Simulation summary

When CaGa2Br4 (Cmmm) is calculated with HSE06, the calculated minimum direct energy gap is 2.70 eV.

When lanthanum beryllate (La2Be2O5) (C2/c) is calculated with HSE06, the calculated minimum direct energy gap is 5.70 eV.